Calculated properties

We ran N12 on a sheet of ordered W₀.₄Mo₀.₆S₂ [Cm] (1 monolayer) and found that its ionization energy is 5.67 eV.